Calculated properties

cubic Co in Fm-3m, carbon in an interstitial position (C_i), ferromagnetic, lowest-energy site, C coordinated by 6 Co, referenced to CH4 with H2 released | PBEsol on rescaled RPBE geometries (remark: the same calculation in RPBE missed its lab check on heats of solution) | heat of solution without zero-point correction: 1.53 eV | heat of solution with the ZPE correction calculated in RPBE: 0.99 eV
cubic WN in Pm-3m, copper incorporated on the tungsten sublattice (CuW) | PBEsol on r2SCAN geometries (remark: not checked against measurements) | dissolution energy of Cu with elemental bulk Cu and W as reference states: 3.21 eV
cubic RuAl in Pm-3m, C trapped at a vacancy of Ru, C adjacent to 2 Al and 3 Ru, E_f(vacancy) included, reference states: C(diamond) for the solute, pure Ru for the removed atom | r2SCAN+rVV10 on rescaled r2SCAN geometries (remark: not checked against measurements; a site further from the vacancy may bind it more) | heat of solution without zero-point correction: 3.08 eV
tetragonal TiAl3 in I4/mmm, tin incorporated on the aluminum sublattice (SnAl), lowest-energy inequivalent site, rich limits bounded by the elemental phases or spontaneous vacancy formation, competing compounds not considered | PBEsol on r2SCAN geometries (remark: not checked against measurements) | E_sol(Sn), Ti-rich, μ_Sn = E_bulk(Sn): -0.29 eV | E_sol(Sn), Al-rich, μ_Sn = E_bulk(Sn): 0.25 eV